Relaxed structures from a DFT study of an extra C atom in amorphous Ru50Ta50

They can include metastable forms, forms that only their symmetry keeps from distorting, and reference structures, such as a clean host or a free molecule. Many lattices were held, and may come from another functional. Learned potentials proposed many of the starting structures, and made any amorphous part.

A cell of the glass with one added C atom (1 C, 50 Ru and 50 Ta atoms), relaxed in r2SCAN:
101
Lattice="11.7462 -0.0309 0.1008 -0.0328 11.5284 0.1656 0.1004 0.1648 11.9206" pbc="T T T"
Ta 9.764 0.083 0.177
Ta 6.004 8.821 0.247
Ru 8.363 7.461 0.434
Ru 10.496 9.159 0.445
Ta 3.581 4.192 0.46
Ta 6.085 5.855 0.734
Ta 10.708 6.374 0.667
Ru 1.665 2.648 0.978
Ru 8.681 2.933 1.026
Ru 4.355 1.433 1.146
Ru 11.216 3.981 1.119
Ta 3.346 7.682 1.197
Ta 7.056 0.897 1.469
Ru 8.017 10.066 1.741
Ru 11.332 1.116 1.991
Ru 5.972 3.523 1.967
Ru 0.63 7.687 2.018
Ta 4.904 10.506 2.222
Ta 8.156 5.061 2.408
Ta 0.02 10.154 2.446
Ta 1.47 5.281 2.534
Ta 2.43 0.687 2.618
Ru 6.545 7.747 2.554
Ru 2.553 9.619 2.677
Ta 9.429 8.047 2.803
Ru 3.363 3.397 2.972
Ta 4.585 5.705 3.162
Ta 9.388 0.058 3.282
Ta 10.068 3.09 3.306
Ru 10.514 5.727 3.358
Ru 0.682 2.939 3.747
Ta 5.107 1.669 3.767
Ru 7.783 2.21 3.755
Ru 2.678 7.203 3.885
Ru 6.591 11.245 4.176
Ta 0.11 7.696 4.534
Ta 4.93 8.532 4.514
Ru 5.976 4.126 4.605
Ta 0.525 0.4 4.677
Ta 7.185 6.441 4.71
Ta 7.924 9.216 4.784
Ru 3.85 10.965 4.854
Ru 2.821 1.942 5.117
Ru 2.237 4.696 5.091
Ru 10.592 9.853 5.113
Ru 1.801 9.447 5.21
Ru 8.746 4.426 5.405
Ru 9.46 7.24 5.688
Ta 11.377 4.945 5.768
Ru 4.601 6.38 5.798
Ru 8.675 0.135 5.885
Ta 9.996 2.258 6.059
Ta 7.046 2.329 6.274
Ru 4.848 1.218 6.486
Ta 2.129 6.801 6.55
Ta 4.119 3.934 6.626
Ta 6.133 10.553 6.586
Ta 1.016 2.581 6.696
Ru 11.222 0.134 7.071
Ru 6.569 4.898 7.131
Ta 6.719 7.825 7.078
Ru 2.191 11.425 7.062
Ta 0.436 9.207 7.307
Ta 3.58 9.118 7.369
Ta 9.25 9.578 7.548
Ru 11.446 6.685 7.712
Ta 8.864 6.068 7.979
Ru 3.086 2.16 8.137
Ru 1.661 4.762 8.073
Ru 7.252 0.462 8.334
Ta 10.752 3.823 8.432
Ta 4.46 6.44 8.442
Ru 8.347 3.261 8.604
Ta 5.666 2.459 8.834
C 8.227 8.227 8.799
Ru 4.395 11.32 8.78
Ta 9.732 0.872 8.918
Ru 6.267 9.405 9.006
Ru 0.707 1.337 9.161
Ta 1.703 7.444 9.488
Ta 1.931 10.648 9.458
Ru 3.763 4.215 9.723
Ru 6.439 4.969 9.739
Ru 11.076 10.312 9.874
Ta 10.123 7.888 9.999
Ru 11.372 5.603 10.185
Ta 7.095 7.212 10.227
Ta 4.087 8.91 10.264
Ta 1.263 3.55 10.481
Ta 8.294 10.105 10.524
Ta 3.447 1.649 10.723
Ru 7.958 1.546 10.788
Ru 10.452 2.69 10.826
Ta 8.871 4.841 10.944
Ru 4.333 6.568 11.032
Ta 5.783 11.579 11.035
Ta 6.1 3.123 11.442
Ru 1.317 8.857 11.511
Ta 0.939 0.323 11.674
Ru 1.724 5.975 11.901
Ru 3.318 10.703 12.018

A cell of the glass with one added C atom (1 C, 50 Ru and 50 Ta atoms), relaxed in r2SCAN:
101
Lattice="11.7586 0.2087 -0.0592 0.2053 11.7459 -0.09 -0.057 -0.0901 11.7183" pbc="T T T"
Ta 3.024 8.182 -0.006
Ta 6.176 9.004 0.014
Ta 8.901 11.365 0.013
Ru 1.762 1.921 0.102
Ta 2.636 4.812 0.283
Ru 4.18 0.436 0.449
Ru 10.809 3.805 0.728
Ta 6.377 1.982 0.799
Ru 11.193 0.72 0.873
Ta 7.088 6.713 1.112
Ta 11.053 9.618 1.218
Ru 10.113 6.598 1.361
Ru 4.079 9.93 1.54
Ru 6.729 11.028 1.632
Ru 5.119 4.621 1.704
Ta 0.912 6.466 1.762
Ta 8.185 4.414 1.87
Ta 3.61 2.517 1.99
Ta 8.444 8.916 2.139
Ru 2.125 0.208 2.234
Ta 0.702 2.682 2.383
Ru 1.574 9.077 2.378
Ta 9.702 2.086 2.497
Ta 3.859 6.988 2.493
Ru 9.444 11.157 2.67
Ru 2.433 4.576 3.021
Ru 7.363 1.421 3.118
Ta 5.739 9.058 3.212
Ta 0.252 11.309 3.326
Ru 11.199 7.986 3.532
Ta 4.844 0.435 3.611
Ta 10.782 5.011 3.57
Ta 5.87 3.313 3.684
Ru 8.822 6.696 3.695
Ta 6.307 6.246 4.023
Ta 3.126 10.133 4.2
Ru 7.449 10.843 4.325
Ta 2.001 1.568 4.426
Ru 8.529 3.774 4.445
Ta 1.619 6.617 4.537
Ru 11.042 2.038 4.695
Ru 4.182 5.424 4.746
Ta 9.277 8.898 5.028
Ru 3.838 2.87 5.331
Ru 10.345 11.176 5.26
Ru 1.052 4.087 5.395
Ta 8.521 1.315 5.527
Ru 6.848 8.3 5.512
Ta 0.766 9.157 5.515
Ru 5.261 10.342 5.654
Ta 4.124 7.837 5.764
Ru 6.022 1.186 6.045
Ru 1.046 11.647 5.986
Ta 8.278 5.764 6.085
Ta 10.925 6.832 6.188
Ta 10.437 3.831 6.449
Ta 3.388 0.491 6.524
Ta 5.903 3.88 6.642
Ru 7.981 10.567 6.943
Ta 2.898 5.074 7.019
Ru 1.669 7.387 7.128
Ru 5.816 6.379 7.192
Ru 10.667 1.27 7.36
Ru 3.268 9.804 7.354
Ta 1.206 2.348 7.46
Ru 8.215 2.815 7.456
Ta 8.458 8.081 7.694
Ta 10.592 10.159 7.675
Ru 4.005 2.632 8.03
Ru 0.45 5.099 8.018
Ru 5.914 9.114 8.071
Ru 5.377 11.647 8.087
Ru 1.275 11.329 8.49
Ta 9.691 5.763 8.607
Ta 8.589 0.48 8.832
Ru 7.368 4.688 8.842
Ta 4.056 7.632 8.827
Ru 11.18 7.714 8.874
Ru 10.482 3.376 9.236
Ta 1.43 8.939 9.238
Ta 6.264 2.214 9.34
Ta 4.608 4.778 9.375
Ru 1.856 3.412 9.647
Ta 3.041 0.864 9.688
Ru 2.178 6.244 9.697
Ta 6.814 6.88 9.744
Ru 8.077 9.708 9.663
Ru 3.735 10.02 10.018
Ta 11.564 1.301 10.085
Ru 10.984 10.368 10.285
Ta 6.152 11.318 10.399
C 7.477 1.059 10.788
Ta 11.675 5.452 10.751
Ru 8.959 5.327 11.025
Ta 9.281 8.043 11.022
Ta 8.847 2.66 11.053
Ru 4.166 2.933 11.074
Ru 6.593 4.258 11.32
Ru 4.736 6.402 11.327
Ru 0.44 7.746 11.41
Ta 1.667 10.756 11.623
